First-principles data

According to LAK, Pt3Si (Pnma) (r2SCAN structure, axes c < a < b) has an areal ballistic conductance for transport normal to the (111) plane of 0.258 ×10¹⁵ S/m².
According to scalar-relativistic PBE0, an isolated Kr⁰–Re⁰ atom pair (lowest state found, E(AB) − E(A) − E(B)) (remark: not checked against measurements; lacks spin-orbit coupling, which matters here) has an interaction energy at a separation of 3 Å of 0.287 eV, an interaction energy at a separation of 3.25 Å of 0.145 eV, an interaction energy at a separation of 3.5 Å of 0.066 eV and an interaction energy at a separation of 3.75 Å of 0.026 eV.